{"formula": "Al8CuRh2", "sg": "C2/m, no. 12", "xc": "HSE06 hybrid DFT", "remark": "doubtful: it includes the strain energy of another functional's geometry", "formation energy from the elements [eV/atom]": -0.57}
{"formula": "Sc5Co4Pd", "sg": "P4/mmm", "case": "(101) surface, 9.1 Å film", "xc": "BEEF-vdW", "remark": "doubtful: it includes the strain energy of another functional's geometry", "surface formation energy [J/m2]": 2.06}